DFT results

rev-vdW-DF2 run on Ru5Pt (P-6m2, hexagonal) finished: formation energy = 0.01 eV atom⁻¹